DFT results

Within HSE06+D3(BJ), a neutral vacancy on the B sublattice (VB) (site 1 of 5) in Al3B5N5P3 (Cm) (32-atom supercell) is found to have a calculated occupied-unoccupied gap of 0.000 eV. a (001)-oriented YGe surface (I41/amd) (16.0 Å thin film) was studied in PBEsol, where its workfunction equals 2.64 eV. a (10-10)-oriented Mg2Ga surface (P-62m) (4.7 Å thin film) was studied in r2SCAN, where its calculated E_g equals 0.00 eV. a (010)-oriented FePt3Ni4 surface (Immm) (5.6 Å thin film) was studied in PBEsol, where its specific surface energy equals 2.50 J/m^2. a (11-20)-oriented BeZn3S2Se2 surface (R3m) (7.6 Å thin film) was studied in r²SCAN+D3(BJ)-ATM, where its IP equals 6.25 eV. a (100)-oriented NiAl2 surface (I4/mmm) (10.0 Å thin film) was studied in LDA, where its workfunction equals 4.73 eV. Within PBEsol, a (100)-oriented HgTlCl surface (P4/nmm) (8.7 Å thin film) is found to have an IP of 5.17 eV. a (100)-oriented Na2CdSiSe4 surface (I-42m) (11.2 Å thin film) was studied in LDA, where its EA equals 4.21 eV. Within SG4, VWTaC3 (P3m1) (remark: doubtful: it includes the strain energy of another functional's geometry) is found to have a formation energy from the elements of -0.33 eV/atom. Within r2SCAN, a (10-11)-oriented Ni2CuSn4 surface (R-3m) (3.6 Å thin film) is found to have a mean nearest-neighbour distance of 2.532 Å, a separation of the film's two opposite outermost atomic planes of 1.748 Å and a minimum interatomic distance of 2.516 Å. Within PET-OMAD-S (machine-learned potential), Ca substituting for In (CaIn) in rock-salt InSe (Fm-3m) (on 1 of 16 sublattice sites) is found to have a substitution energy E_sub of -2.80 eV. Within r2SCAN, a neutral vacancy on the N sublattice (VN) (next to 5 Mo and 1 Ti) in Ti5Mo3N4 (Pmm2) (24-atom cell, chemical potentials of the pure elements) is found to have a formation energy E_f of 1.82 eV. a (001)-oriented AgAl surface (Pmmn) (9.4 Å thin film) was studied in r2SCAN, where its mean nearest-neighbour distance equals 2.665 Å, its separation of the film's two opposite outermost atomic planes equals 8.239 Å and its minimum interatomic distance equals 2.635 Å. Within rev-vdW-DF2, Al substituting for Bi (site 2 of 2) in Bi3Se4 (R-3m) (1 in 12) is found to have a substitution energy E_sub of -0.41 eV. Within GAM, Li substituting for Au (site 2 of 3) in Pd2Au5Zn (Pbam) (10% Li) is found to have a D(E) averaged from about 0.4 eV below to about 0.4 eV above E_F of 0.257 states/eV per atom. Within PBEsol, a neutral vacancy on the In sublattice (VIn) (4-fold site) in BaPtPdIn2 (P4/nmm) (30-atom cell, chemical potentials of the pure elements) is found to have a formation energy E_f of 2.00 eV. Ba2DySbO6 (Fm-3m) was studied in MS0, where its magnetic moment equals 0.50 μB per atom. ZrInTe (I4/mmm) was studied in r²SCAN+SOC (remark: doubtful: it includes the strain energy of another functional's geometry), where its formation energy from the elements equals -0.69 eV/atom. Within PBEsol, Co substituting for Ni in MoNi2Cu (P4/mmm) (1 in 16) is found to have a D(E) averaged from about 0.4 eV below to about 0.4 eV above E_F of 0.828 states/eV per atom. The (010) surface of Sr3SeTe2 (Immm) (13.0 Å film) was studied in HSE06, where its calculated E_g equals 2.65 eV. Y substituting for Sc (YSc) in ScHfPd6 (P63/mmc) (on 1 of 4 sublattice sites) was studied in PBEsol, where its D(E) averaged from about 0.4 eV below to about 0.4 eV above E_F equals 0.505 states/eV per atom. The (100) surface of NpRu2Si2 (I4/mmm) (4.1 Å film) was studied in r2SCAN (remark: doubtful: it includes the strain energy of another functional's geometry), where its specific surface energy equals 2.26 J/m^2. Bi2Sb2S3Te3 (Pm) was studied in r²SCAN+D3(BJ), where its volume per atom equals 30.1 Å³/atom. Within r2SCAN, Sc2NiAg (P4/mmm) is found to have a formation energy from the elements of -0.38 eV/atom.